First-principles data

Al$_{5}$P$_{2}$Sb$_{3}$ (Imm2, orthorhombic) by r²SCAN+SOC → directional harmonic mean hole mass ⟨1/m$_{h}$*⟩⁻¹ 0.310 m_0
Rb$_{2}$LiCrI$_{6}$ (P$\bar{3}$m1, trigonal) by r²SCAN+rVV10 → directional harmonic mean hole mass ⟨1/m$_{h}$*⟩⁻¹ 1.024 m_0, highest spin moment of any atom 3.175 μB
NaTaOCl$_{4}$ (C2/m, monoclinic), 2D sheet, 2 layers by rev-vdW-DF2 (remark: doubtful: two programs disagree under rev-vdW-DF2) → directional harmonic mean hole mass ⟨1/m$_{h}$*⟩⁻¹ 2.645 m_0
Cd2Ag4Si2SeSTe6 (P1) by r2SCAN → directional harmonic mean hole mass ⟨1/m$_{h}$*⟩⁻¹ 0.335 m_0, ΔE$_{mix}$ vs. P1 Ag$_{2}$CdSiSTe$_{3}$ and P1 Ag$_{2}$CdSiSeTe$_{3}$ -3.351 meV/atom
CsCuSe (Cmcm, orthorhombic) by mBEEF (remark: doubtful) → directional harmonic mean hole mass ⟨1/m$_{h}$*⟩⁻¹ 0.708 m_0
Cs$_{2}$SrMgBi$_{2}$ (P$\bar{4}$m2, tetragonal) by r2SCAN (remark: doubtful) → directional harmonic mean hole mass ⟨1/m$_{h}$*⟩⁻¹ 0.866 m_0
Tl$_{5}$Br$_{4}$I (I4/mmm, tetragonal) by PBEsol → directional harmonic mean hole mass ⟨1/m$_{h}$*⟩⁻¹ 0.325 m_0
InGaSSe (Cm), sheet, 1 layer by r²SCAN+D3(BJ) → directional harmonic mean hole mass ⟨1/m$_{h}$*⟩⁻¹ 0.661 m_0
YSI (Pmmn) by r²SCAN+D3(BJ)-ATM+SOC → directional harmonic mean hole mass ⟨1/m$_{h}$*⟩⁻¹ 0.608 m_0
BaSrYTaO$_{6}$ (I$\bar{4}$, tetragonal) by mBJ (remark: doubtful) → directional harmonic mean hole mass ⟨1/m$_{h}$*⟩⁻¹ 3.528 m_0
Cd$_{2}$Si$_{2}$AsP$_{3}$ (C2, monoclinic) by HISS → directional harmonic mean hole mass ⟨1/m$_{h}$*⟩⁻¹ 0.283 m_0
SnSSe (P6$_{3}$mc, hexagonal) by LDA → directional harmonic mean hole mass ⟨1/m$_{h}$*⟩⁻¹ 0.652 m_0